Calculated properties

| Crystal | Space group | System | Theory | Remark | Result |
|---|---|---|---|---|---|
| 4-atom Ru cluster on the bare m-ZrO2(-111) surface | - | most stable isomer lying flat on the surface | r²SCAN+rVV10 | - | shortest Ru-Ru distance within the cluster 2.28 Å; shortest distance to a surface O atom 2.02 Å; net Bader charge on the cluster 0.31 e; net Hirshfeld spin moment on the cluster 5.8 μB; adhesion energy against the free cluster frozen in this shape (positive if bound) 5.87 eV |
| amorphous InGaZnO4 | - | Ga atom (with a share of the trapped electrons; neighbours O at 1.88, 1.89 and 1.92 Å; nearest metal In at 2.74 Å; 1.74 Å from the defect) at an O vacancy (charge 0; the missing O was bonded to 1 In, 1 Ga and 2 Zn; nearest metals In at 1.7 Å, Ga at 1.7 Å, Zn at 2.4 Å, Zn at 2.8 Å and In at 3.6 Å) | HSE06 ΔSCF on r²SCAN geometries | not checked against measurements; a learned potential made the glass | core-level Ga 2p binding-energy shift (relative to its element's mean in the defect-free film) -0.45 eV |
| OH-containing amorphous SiO2 (OH/Si molar ratio 1/6, cell composition Si36O75H6) | - | reaction Si-OH + H2O → Si-OH + H2O of one molecule with one Si-OH bond, local environment of one typical 1.6 Å bond: 4 O around the attacked Si, 1 H and 1 Si on the leaving O, whose remaining bond makes 126° with that bond | r²SCAN+rVV10 | this method missed its lab check on reaction energies; the glass is a bond-switching model; an exchange, so it measures only a rearrangement of the glass | free energy of reaction (each gas at 1 bar, with the by-product removed to the gas, 25 °C) 0.00 eV; free energy of reaction (each gas at 1 bar, with the by-product removed to the gas, 400 °C) 0.00 eV; free energy of reaction (each gas at 1 bar, with the by-product removed to the gas, 900 °C) 0.00 eV |
| the gas-phase dissociative ionization e⁻ + SiOCl → SiCl⁺ + O + 2 e⁻ | - | - | PBE0-D3(BJ)//ωB97X-D3(BJ) | not checked against measurements | thermochemical threshold energy at 0 K 12.93 eV |
| *AlH(CH3)2Br + *TaBr4 → *Al(CH3)2Br + *TaHBr4 on Al-terminated Al3Ta(110) | - | - | RPBE//rev-vdW-DF2 | close to its periodic image, so may depend on the cell's size; the barrier may be too low, as DFT didn't follow the whole path; a much lower path may exist | activation barrier from the separately adsorbed reactants 2.73 eV |
| Si2Cl6_ad → 2 SiCl3_ad on Ni/Si-terminated NiSi(111) | - | - | harmonic transition-state theory on rev-vdW-DF2 | this method missed its lab check on barriers; only an estimate, as no saddle converged | log10 of the forward rate constant in s⁻¹ (200 °C) 4.9; log10 of the forward rate constant in s⁻¹ (300 °C) 6.2; log10 of the forward rate constant in s⁻¹ (400 °C) 7.1; log10 of the backward rate constant in s⁻¹ (300 °C, per site at unit coverages) -9.3; log10 of the reaction probability per collision from the gas (300 °C) -6.5 |
| Nb,N-codoped monoclinic HfO2 (P21/c) with Nb on 3.12% of cation sites and N on 1.56% of anion sites | - | fully relaxed, single Hf31NbO63N SQS | LDA | - | mean static permittivity (at fixed strain) 17.9; lowest principal static permittivity (at fixed strain) 14.4; middle principal static permittivity (at fixed strain) 18.8; highest principal static permittivity (at fixed strain) 20.6 |
| Pca2_1 Hf0.5Zr0.5O2 (100) slab in vacuum (6 cation layers) | - | alternating hafnium and zirconium planes, polar along c, strained +3% in both in-plane directions, both faces bare | r²SCAN+rVV10 | not checked against measurements; it may have no barrier to the lower form; only metastable | spacing between cation layers 1 and 2 (counted from the polarization's positive face) 2.459 Å; spacing between cation layers 2 and 3 (counted from the polarization's positive face) 2.592 Å; spacing between cation layers 3 and 4 (counted from the polarization's positive face) 2.584 Å; spacing between cation layers 4 and 5 (counted from the polarization's positive face) 2.576 Å; spacing between cation layers 5 and 6 (counted from the polarization's positive face) 2.724 Å |
| monoclinic HfO2 | #14 | H at an interstitial site complexed with an Y-for-Hf substitution, charge 0, atom: O with 1 H at 0.98 Å, 2 Hf at 2.14 to 2.24 Å, 1 Y at 2.27 Å and 1 O at 2.57 Å, 1.0 Å from the defect | HSE06 ΔSCF on r²SCAN geometries | such values missed their lab check | core-level O 1s binding-energy shift (relative to the same site in the perfect crystal) 2.16 eV; core-level O 1s binding-energy shift (relative to the mean over O's sites in the perfect crystal) 1.90 eV |
| interstitial F at the coincidence interface of Pnma NiSi(010) with two sheets of graphene | - | interfacial area of 1.13 nm² per solute, 4:21 surface-cell matching, rotated 12.6°, strains of 2.4% and 1% applied to the graphene | RPBE+D4 | the same calculation in r2SCAN missed its lab check; an idealized interface, with no sites tried inside the graphene | Rice-Wang change in the work of separation per solute atom (negative if embrittling) (solute on the graphene fracture surface) 3.33 eV |
| gaseous CF3CHCHC(CF3)O | - | - | PBE0-D3(BJ) | - | C-O distance 1.20 Å; shortest C-C distance 1.320 Å; longest C-C distance 1.55 Å; C-H distance 1.08 Å; shortest C-F distance 1.320 Å; longest C-F distance 1.34 Å |
| zinc blende ZnO with Cd on 25% of the cation sites | - | stress-free, one quasi-random Zn36Cd12O48 cell | r²SCAN | the same calculation in HSE06 missed its lab check | calculated band gap (counting any defect levels) 0.71 eV |
| Si(001)-(2×1) slab with the remaining surface sites passivated by hydrogen | - | band of the symmetric Si-H stretch of SiH3 bonded to Si (one mode per cell) at the reacting site after the step Si2H6(g) → SiH3* + SiH3* (at the two atoms of one dimer (bare Si and bare Ge)), supercell cross-section 2.4 nm² | PBEsol | not checked against measurements; the product may have lower forms | infrared intensity (per cell, field normal to the surface) 16 km/mol |
| acetone adsorbed on α-cristobalite SiO2(101) with 2.4 OSiMe3 and 2.4 OH per nm² | - | not dissociated, surface concentration 0.61E14 cm-2 | ωB97M-V//r²SCAN+rVV10 | not checked against measurements; distant slab atoms move, so it may depend on the cell's size; one of several forms of this termination; at best metastable, as a reacted form is lower in r2SCAN+rVV10 | adsorption energy (negative if bound) -0.70 eV |
| an isolated pair of neutral H and Al atoms | - | lowest electronic state found, positive if the Al end is positive | scalar-relativistic r²SCAN | - | dipole moment (0.25 Å apart) -0.14 D; dipole moment (0.3 Å apart) -0.13 D; dipole moment (0.35 Å apart) -0.10 D; dipole moment (0.4 Å apart) -0.08 D; dipole moment (0.45 Å apart) -0.06 D; dipole moment (0.5 Å apart) -0.05 D |
| the gas-phase dissociation CF2ICF2I⁺ (rearranged) → CF2ICF2⁺ + I | - | parent molecule: tetrafluoro-1,2-diiodoethane | ωB97M-V//ωB97X-D3(BJ) | not checked against measurements | dissociation energy at 0 K 1.04 eV |